Simulation summary

Crystal; Functional; Result
(11-21) GB in Ru; LDA (Quantum ESPRESSO, on a learned potential's structure); grain boundary energy 1.09 J m-2
a Σ11(332) grain boundary in Mo; r²SCAN; "grain boundary energy 1.94 J m-2; grain boundary expansion 0.236 Å; specific grain boundary resistance 0.8556 fΩ m²"